Simulation summary

Sr2RhZn4Ga3 (P-4m2) / r2SCAN / V/N: 20 Å3/atom
ScHfN2 (P6_3/mmc) / r2SCAN / V/N: 12 Å3/atom
Ag2SnSe3 (Fdd2) / r2SCAN+rVV10 / V/N: 26 Å3/atom
CaLaIrPd (F-43m) / r2SCAN / V/N: 22 Å3/atom